Computed values

1. hexagonal boron nitride, defect pair of a Mg substitutional on B and antisite B on the N sublattice, at the measured lattice, charge +2, spin 1/2, about Cs symmetry, nucleus: B with 3 N at 1.43 to 1.48 Å, 2.52 Å from the atom with the most spin, mean of 2 alike: r2SCAN on HSE06 geometries (remark: in a test radical the isotropic part was over 25% off the all-electron value) isotropic component of the boron-11 hyperfine interaction 17.9 MHz, ¹¹B anisotropic hyperfine constant b (A∥ = a + 2b) 1.62 MHz